First-principles data

formula, symmetry, case, method, remark, result
IrGeSe, P2_1, -, r2SCAN, -, lattice constant a 6.166 Å; lattice constant b 6.130 Å; lattice constant c 6.267 Å; density 10.55 g/cm³; mean distance to the nearest neighbour 2.441 Å; β of the conventional cell 113.9 °
Ti5IrGa2, I4/mmm, -, MACE-MPA-0 (machine-learned potential), -, energy of formation -0.49 eV per atom
SrPd2As4, I4/mmm, -, PBEsol, -, elastic Debye temperature 157.1 K
RbCl3, P-1, "(100)-oriented surface, 5.5 Å thick film", LDA, doubtful: it includes the strain energy of another functional's geometry, surface energy 0.09 J/m²
zeta-niobium pentoxide, -, "Y_{Nb} center, 12.5% Y doping", mBEEF, -, net spin moment of the cell 2 μB; largest spin moment on one atom 0.623 μB
Pd3CuGa2, Ibam, "(010) surface, 19.7 Å film", HSE06, -, calculated band gap 0.00 eV
tin selenide, P2_1/m, -, mBEEF, -, median energy of the optical transitions 2.188 eV
Zr2PdGa, P4/mmm, -, v2-sregTM, -, calculated band gap 0.00 eV